Simulation summary

r²SCAN+rVV10 gives initially clean Al(110) after adsorption of 4.4 N atoms per nm² (in-plane supercell area: 0.90 nm2) (remark: a rebuilt layer, which a real surface needn't reach) a broken backbonds per supercell of 6. r²SCAN+rVV10 predicts that a rearranged form of bare β-Si3N4(0001), after replacing 2 N by 3 O at 0.7 places per nm² (in-plane supercell area: 1.50 nm2) has a broken backbonds per supercell of 0.0. r²SCAN+rVV10 gives initially clean NiSi(010) (Pnma setting, b the shortest axis) after adsorption of 0.9 Br/nm² (in-plane supercell area: 1.13 nm2) (remark: the starting surface has a lower form) a broken backbonds per supercell of 0.0. r²SCAN+rVV10 gives monoclinic HfO₂ (1̄11), hydroxylated to 2.3 terminal and 2.3 bridging OH per nm², with 6.1 HCl adsorbed per nm² (in-plane supercell area: 1.31 nm2) a broken backbonds per supercell of 0.0. r²SCAN+rVV10 predicts that initially clean Ru(0001) after adsorption of 11.9 H atoms per nm² (in-plane supercell area: 0.76 nm2) has a broken backbonds per supercell of 0.0. r²SCAN+rVV10 predicts that hydroxylated bixbyite Y2O3(111), with 3.1 bridging OH per nm², after adsorbing 0.5 HF per nm² (1.94 nm² cell) has a broken backbonds per supercell of 0.0. r²SCAN+rVV10 gives initially clean Cu(111) after adsorption of 6.1 I atoms per nm² (in-plane supercell area: 0.66 nm2) a broken backbonds per supercell of 0.0. r²SCAN+rVV10 predicts that initially bare Ir(111), after adsorbing 11.8 I per nm² (0.76 nm² cell) (remark: a rebuilt layer, which a real surface needn't reach) has a broken backbonds per supercell of 9. r²SCAN+rVV10 gives Si0.5Ge0.5(100)-(2×1), with one H on each dimer atom, after replacing 1.6 H per nm² by Br (1.23 nm² cell) (remark: one random arrangement of the alloy) a broken backbonds per supercell of 0.0. r²SCAN+rVV10 gives HF-covered Si(110):H (one H atop each top-layer Si atom, 2.4 adsorbed HF per nm²) (in-plane supercell area: 1.25 nm2) (remark: a rebuilt layer, which a real surface needn't reach) a broken backbonds per supercell of 3. r²SCAN+rVV10 predicts that the GaAs(110) surface carrying 17.7 adsorbed chlorine atoms per nm², with no adsorbates beforehand (in-plane supercell area: 1.35 nm2) (remark: a rebuilt layer, which a real surface needn't reach) has a broken backbonds per supercell of 18. r²SCAN+rVV10 gives fluorinated α-Al₂O₃(0001) (15.3 bridging F nm⁻²) after exchange of 4.4 O nm⁻² for 2 F apiece (in-plane supercell area: 1.37 nm2) (remark: a rebuilt layer, which a real surface needn't reach) a broken backbonds per supercell of 3. r²SCAN+rVV10 predicts that initially clean Mo(100) after adsorption of 7.6 F atoms per nm² (in-plane supercell area: 0.79 nm2) (remark: r2SCAN+rVV10's magnetism here may be an artefact) has a broken backbonds per supercell of 0.0. r²SCAN+rVV10 gives α-cristobalite SiO2(101) with 4.9 single silanols per nm², after replacing 3.7 OH per nm² by F (1.63 nm² cell) a broken backbonds per supercell of 0.0. r²SCAN+rVV10 predicts that initially clean Pt(111) after adsorption of 3.7 I atoms per nm² (in-plane supercell area: 0.80 nm2) (remark: r2SCAN+rVV10's magnetism here may be an artefact) has a broken backbonds per supercell of 0.0. r²SCAN+rVV10 gives hydroxylated anatase TiO₂(001) with 4.7 terminal OH/nm² after adsorption of 6.2 HF/nm² (in-plane supercell area: 1.28 nm2) (remark: a rebuilt layer, which a real surface needn't reach) a broken backbonds per supercell of 3. r²SCAN+rVV10 predicts that fluorinated wurtzite-phase ZnO(101̄0) in a rearranged configuration carrying F, with O atoms replaced at an areal density of 3.0 nm⁻², each by 2 F (in-plane supercell area: 1.34 nm2) (remark: a rebuilt layer, which a real surface needn't reach) has a broken backbonds per supercell of 4. r²SCAN+rVV10 gives initially bare InP(110), after adsorbing 4.1 H per nm² (1.47 nm² cell) a broken backbonds per supercell of 0.0. r²SCAN+rVV10 predicts that AlN(10-10), with one OH on each top Al and one H on each top N, after adsorbing 6.5 HCl per nm² (in-plane supercell area: 0.93 nm2) (remark: a rebuilt layer, which a real surface needn't reach; the starting surface has a lower form) has a broken backbonds per supercell of 6. r²SCAN+rVV10 predicts that F-substituted GaN(0001) (1.0 OH replaced per nm², top Ga initially 75% OH-capped and 25% H₂O-capped) (in-plane supercell area: 1.05 nm2) (remark: the polar slab has an unscreened field; the starting surface has a lower form) has a broken backbonds per supercell of 0.0. r²SCAN+rVV10 predicts that a rearranged form of hydroxylated hexagonal La2O3(0001), with OH, after replacing 10.0 OH per nm² by F (1.20 nm² cell) (remark: a rebuilt layer, which a real surface needn't reach) has a broken backbonds per supercell of 1. r²SCAN+rVV10 gives 4H-SiC(0001), with one H on each top Si atom, after adsorbing 2.0 HCl per nm² (in-plane supercell area: 0.98 nm2) (remark: a rebuilt layer, which a real surface needn't reach; on the hexagonally stacked one of this polytype's two terraces) a broken backbonds per supercell of 3. r²SCAN+rVV10 predicts that bixbyite-type In₂O₃(111) prefluorinated with 3.4 F/nm² in bridge sites, after uptake of 2.3 HF/nm² (in-plane supercell area: 1.78 nm2) (remark: a rebuilt layer, which a real surface needn't reach) has a broken backbonds per supercell of 4. r²SCAN+rVV10 gives initially clean W(110) after adsorption of 10.6 Cl atoms per nm² (in-plane supercell area: 0.85 nm2) a broken backbonds per supercell of 0.0.